compound & symmetry & case & theory & result \\
\hline
FeH$_2$O$_2$ & - & atomically thin sheet, +0.5% equibiaxial in-plane strain & DFT-PBEsol & largest spin moment on one atom 3.610 μB; energy relative to the unstrained cell 0.006 meV/atom; mean in-plane stress, positive in tension 0.318 N/m \\
CoNaO$_6$Ti$_2$ & P4mm, No. 99 & - & PBE+U & largest spin moment on one atom 1.840 μB \\
CaFe$_2$O$_9$Ta$_2$ & Cmc2$_1$, No. 36 & - & PBE+U & largest spin moment on one atom 4.220 μB \\
sidorenkite (CMnNa$_3$O$_7$P) & - & +0.8% axial strain in the [010] direction & DFT-PBEsol & largest spin moment on one atom 4.376 μB; energy relative to the unstrained cell 0.145 meV/atom; uniaxial stress, positive in tension 0.650 GPa \\